DFT results

Q: What does r²SCAN+rVV10 give for Li3CeTe3 [R-3]?
A: The shortest Li–Te distance is 2.78 Å and the shortest Ce–Te distance is 3.18 Å.

Q: What does r²SCAN+U+rVV10 give for CuNiI₄ [C2, monoclinic]?
A: The shortest Ni–I distance is 2.55 Å and the shortest Cu–I distance is 2.56 Å.

Q: What does r2SCAN give for Ag4Au5In [P4/mmm]?
A: The shortest Ag–Ag bond length is 2.85 Å, the shortest Au–Au bond length is 2.85 Å and the shortest Au–In distance is 2.92 Å.

Task: estimate the r2SCAN result for Y6CO3N2 [C2/m].
Answer: shortest Y–N distance 2.41 Å, shortest Y–C distance 2.42 Å and shortest Y–O distance 2.46 Å

Q: What does r2SCAN give for TiRhPtZn [I-4m2]?
A: The shortest Rh–Zn distance is 2.67 Å, the shortest Ti–Pt distance is 2.67 Å and the shortest Ti–Rh distance is 2.67 Å.

Q: What does r²SCAN+rVV10 give for Ag₂PbSnBr₆ [R3̄, rhombohedral]?
A: The shortest Ag–Br distance is 2.85 Å, the shortest Sn–Br distance is 2.96 Å and the shortest Pb–Br distance is 3.02 Å.

Task: estimate the r2SCAN result for Rb₄CmF₁₀ [P1̄, triclinic].
Answer: shortest F–F bond length 2.00 Å, closest curium–fluorine separation 2.14 Å and shortest Rb–F distance 2.73 Å

Task: estimate the r2SCAN result for Hf₃RhIr₂Al₃ [P6̄2m, hexagonal].
Answer: shortest Rh–Al distance 2.52 Å, shortest Ir–Al distance 2.70 Å and shortest Hf–Ir distance 2.77 Å

Q: What does r2SCAN give for GdZnIn [P6₃/mmc, hexagonal]?
A: The shortest Zn–In distance is 2.70 Å and the shortest Gd–Zn distance is 3.25 Å.

Q: What does r²SCAN+rVV10 give for C₆H₈MnN₁₀O₂ [Aea2, orthorhombic]?
A: The shortest N–H distance is 1.02 Å, the shortest C–H distance is 1.09 Å, the shortest C–O distance is 1.24 Å, the shortest N–N bond length is 1.31 Å, the shortest C–N distance is 1.33 Å and the shortest Mn–O distance is 2.13 Å.

Q: What does r2SCAN give for La₂Mg₂Rh₄B [I4/mmm, tetragonal]?
A: The shortest Rh–B distance is 2.11 Å, the shortest Mg–B distance is 2.49 Å and the shortest La–Rh distance is 3.01 Å.

Task: estimate the r²SCAN+U result for Mn₅SnO₈ [I4̄m2, tetragonal].
Answer: shortest Sn–O distance 2.00 Å and shortest Mn–O distance 2.01 Å